Computed values

[a mean-field microkinetic model on r²SCAN+rVV10//rev-vdW-DF2 (worse than guessing on published processes)] thermal ALD of NbSi₂ on Si-terminated NbSi₂(101̄2) using Nb(CH₃)₃Cl₂ and then Si₂H₆, doses: 10 Pa for 2 s then 100 Pa for 10 s, with 5 s purges (remark: this model missed its lab check; the model has no sink for the precursor's carbon, so any that stays limits growth; some by-products' volatility is assumed; saturation is unsure, as dense layers rebuild the surface; no growth of NbSi2, with solid SiC favoured; that may be false, as this functional puts deposition too far uphill; not yet steady): net GPC (Nb, 200 °C) = 0.011 atoms/nm², net GPC (Si, 200 °C) = 0.022 atoms/nm²